DFT results

| Formula | Symmetry | Case | Method | Remark | Result |
|---|---|---|---|---|---|
| InZnAg5 | P4/mmm | neutral In self-interstitial, 28-atom supercell | DFT-PBEsol | - | electronic DOS in a window of about ±0.4 eV centered on the Fermi energy 0.288 states/eV per atom |
| Sn4Zn4Ca3Ba | C2/m | - | DFT-PBEsol | - | electronic DOS in a window of about ±0.4 eV centered on the Fermi energy 0.279 states/eV per atom |
| α′-InAg3 | - | Mg dopant on an In site, site fraction 1/8 | DFT-HSE06 | - | electronic DOS in a window of about ±0.4 eV centered on the Fermi energy 0.258 states/eV per atom |
| Hf3Ta2NbC6 | P-1 | - | OFR2 | - | electronic DOS in a window of about ±0.4 eV centered on the Fermi energy 0.278 states/eV per atom |
| Ru5Rh2Al7 | P2/m | - | DFT (LDA) | - | electronic DOS in a window of about ±0.4 eV centered on the Fermi energy 0.613 states/eV per atom |
| Rh7Ti | Fm-3m | neutral Rh on the Ti site, 32-atom supercell | WC | - | electronic DOS in a window of about ±0.4 eV centered on the Fermi energy 1.132 states/eV per atom |
| CsCl-type RuTi | - | Mn dopant on a Ti site, 12.5% Mn doping | DFT-r2SCAN | - | electronic DOS in a window of about ±0.4 eV centered on the Fermi energy 0.426 states/eV per atom; spin polarisation near the Fermi level 38.24 %; total spin moment ms of the cell 4.159 μ_B; maximum atom-resolved spin moment 3.901 μ_B |
| LaAg6Al6 | C2/m | neutral La interstitial, 26-atom cell | DFT-PBEsol | - | electronic DOS in a window of about ±0.4 eV centered on the Fermi energy 0.359 states/eV per atom |
| In5CuNi6 | P-6m2 | Co dopant on a Ni site, site fraction 1/18 | DFT-PBEsol | - | electronic DOS in a window of about ±0.4 eV centered on the Fermi energy 0.644 states/eV per atom |
| AgKFr2F6 | Fm-3m | neutral O interstitial, 30-atom supercell | DFT-PBEsol | doubtful: the cell isn't fully relaxed | electronic DOS in a window of about ±0.4 eV centered on the Fermi energy 0.460 states/eV per atom |
| PbPtAsO6 | P312 | neutral Pt self-interstitial, 27-atom supercell | r²SCAN+rVV10 | - | electronic DOS in a window of about ±0.4 eV centered on the Fermi energy 0.221 states/eV per atom |
| Ga5InAg | P4/mmm | Mg dopant on an Ag site, site fraction 1/8 | DFT-HSE06 | - | electronic DOS in a window of about ±0.4 eV centered on the Fermi energy 0.333 states/eV per atom |
| ScGe2 | C2/c | Hf substituting for Sc, 1 in 10 | DFT-HSE06 | - | electronic DOS in a window of about ±0.4 eV centered on the Fermi energy 0.303 states/eV per atom |
| CaMnNiP2 | I-4m2 | neutral Mn vacancy, 25-atom cell | DFT-HSE06 | - | electronic DOS in a window of about ±0.4 eV centered on the Fermi energy 0.286 states/eV per atom |
| InIr8 | I4/mmm | Ni dopant on an Ir site (next to 2 In and 10 Ir), site fraction 1/24 | DFT-PBEsol | - | electronic DOS in a window of about ±0.4 eV centered on the Fermi energy 1.143 states/eV per atom |
| PbFe3Ge2 | P6/mmm | - | PBEsol+SOC | - | electronic DOS in a window of about ±0.4 eV centered on the Fermi energy 1.071 states/eV per atom; maximum atom-resolved spin moment 1.231 μ_B; maximum absolute site-resolved orbital moment m_orb 0.042 μ_B |
| manganese aluminum (MnAl) | Pm-3m | Bi dopant on a Mn site, site fraction 1/16 | DFT-r2SCAN | - | electronic DOS in a window of about ±0.4 eV centered on the Fermi energy 0.525 states/eV per atom; spin polarisation near the Fermi level -44.85 %; maximum atom-resolved spin moment 3.523 μ_B |
| Nb5W2Mo5 | C2/m | Ta substituting for Nb (next to 6 Mo, 6 Nb and 2 W), 1 in 15 | DFT-PBEsol | - | electronic DOS in a window of about ±0.4 eV centered on the Fermi energy 0.597 states/eV per atom |
| NbPt9Ga2 | P4/mmm | Cd substituting for Ga, 1 in 4 | DFT-r2SCAN | - | electronic DOS in a window of about ±0.4 eV centered on the Fermi energy 0.468 states/eV per atom |
| Y2MgS3 | P-3m1 | - | TM | doubtful | electronic DOS in a window of about ±0.4 eV centered on the Fermi energy 0.250 states/eV per atom |
| CoGdC | P4_2/mmc | - | r²SCAN+SOC | - | electronic DOS in a window of about ±0.4 eV centered on the Fermi energy 0.492 states/eV per atom; maximum atom-resolved spin moment 6.721 μ_B; maximum absolute site-resolved orbital moment m_orb 0.027 μ_B |
| Cu4Ni3Co | Fmm2 | - | DFT-PBEsol | - | electronic DOS in a window of about ±0.4 eV centered on the Fermi energy 1.145 states/eV per atom; spin polarisation near the Fermi level -54.31 %; maximum atom-resolved spin moment 1.623 μ_B; excess enthalpy over a mechanical mixture of Pmma NiCu and Pmma CoCu 21.20 meV atom⁻¹ |
| Sn2ZrSe3Te3 | Cm | - | rev-vdW-DF2 | - | electronic DOS in a window of about ±0.4 eV centered on the Fermi energy 0.321 states/eV per atom |
| Ga3Ag3Mg | R-3m | - | HSEsol | - | electronic DOS in a window of about ±0.4 eV centered on the Fermi energy 0.272 states/eV per atom |
| WTaN | P31m | S dopant on a N site (site 2 of 2), site fraction 1/9 | DFT-PBEsol | - | electronic DOS in a window of about ±0.4 eV centered on the Fermi energy 0.498 states/eV per atom |
| Z-phase CrNbN | - | neutral B interstitial, 24-atom supercell | OFR2 | - | electronic DOS in a window of about ±0.4 eV centered on the Fermi energy 0.395 states/eV per atom |
| GaPt2Mg | I4/mmm | neutral missing Mg atom, 32-atom supercell | DFT-PBEsol | - | electronic DOS in a window of about ±0.4 eV centered on the Fermi energy 0.225 states/eV per atom |
| AlPtW | I-4m2 | neutral missing Al atom (next to 4 Al, 4 Pt and 4 W), 24-atom supercell | r²SCAN+rVV10 | - | electronic DOS in a window of about ±0.4 eV centered on the Fermi energy 0.501 states/eV per atom |
| Mg14AlSn | P312 | neutral Mg vacancy (next to 1 Al, 10 Mg and 1 Sn), 48-atom cell | LAK | - | electronic DOS in a window of about ±0.4 eV centered on the Fermi energy 0.402 states/eV per atom |
| Ga3AgAu4Ba2 | P-4m2 | Li dopant on a Ga site (4-fold site), site fraction 1/12 | DFT-HSE06 | - | electronic DOS in a window of about ±0.4 eV centered on the Fermi energy 0.425 states/eV per atom |
| ScPdAg | I4mm | Pt substituting for Pd, 1 in 9 | DFT-HSE06 | - | electronic DOS in a window of about ±0.4 eV centered on the Fermi energy 0.444 states/eV per atom |
| BaSr2FeSn2O9 | P-3m1 | - | r²SCAN+rVV10 | - | electronic DOS in a window of about ±0.4 eV centered on the Fermi energy 0.092 states/eV per atom; spin polarisation near the Fermi level 97.93 %; maximum atom-resolved spin moment 3.435 μ_B |